Computed values

We ran r2SCAN+D3(BJ) on phenacite-type germanium(IV) nitride and found that its electron effective mass is 0.26 electron masses.